We ran r²SCAN on Cu2Mg11O13 in Immm, No. 71 (remark: the magnetic order is undecided) and found that its net spin moment is 0.08 μ_B/atom.
When B6Nb2Ta3 in Cmmm, No. 65 is calculated with r²SCAN, the net spin moment is 0.00 μ_B/atom.
When AuIn2Ni in Fm-3m, No. 225 is calculated with r²SCAN, the net spin moment is 0.00 μ_B/atom.
We ran r²SCAN on Be2GaTi2 in P4/mbm, No. 127 and found that its net spin moment is 0.00 μ_B/atom.
When Co3Ta in R-3m, No. 166 is calculated with r²SCAN, the net spin moment is 0.47 μ_B/atom.
When Be16PbGe8Si7P32 in I-4 is calculated with r²SCANh, the net spin moment is 0.00 μ_B/atom.
When Ba2BiLaO6 in C2/m, No. 12 is calculated with HSE06, the net spin moment is 0.00 μ_B/atom.
We ran optB86b-vdW on NiTe in R-3m, No. 166 and found that its net spin moment is 0.00 μ_B/atom.